DFT (LDA) predicts that Ruddlesden-Popper Sr4Hf3O10 ((001) film at +2% biaxial strain, space group P21/c) (remark: not checked against measurements; the Ruddlesden-Popper cell can't hold tilts that may lower it) has a ΔE_strain relative to the unstrained structure of 162.9 meV per formula unit and a mean of the two in-plane principal stresses (tension taken as positive) of 5.6 GPa.
DFT-PBEsol predicts that GdScO₃ perovskite (P21/c phase, (111) film, biaxial strain of 0%) (remark: not checked against measurements; functionals give different space groups) has a ΔE_strain relative to the unstrained structure of 29.9 meV per formula unit and a mean of the two in-plane principal stresses (tension taken as positive) of 2.8 GPa.